DFT results

OH-terminated α-cristobalite SiO2(101) bearing 4.9 single Si–OH groups per square nanometer, C atom (in C2H8GaHfO3; bonded to 3 H and Ga; one of 2 alike) of the adsorbed product of the step Hf-O-H* + GaMe3 → Hf-O-GaMe2* + CH4 (earlier: HfCl4 binds at O-H and loses Cl as HCl, then H2O replaces the grafted group's Cl with OH, releasing HCl (three times)), adsorbate coverage of 0.61 per nm²
functional: PBEsol ΔSCF on r²SCAN+rVV10 geometries
remark: not checked against measurements; the product may have lower forms
core-level C 1s binding-energy shift (relative to C bonded to 3 H and Ga in gaseous GaMe3): -0.37 eV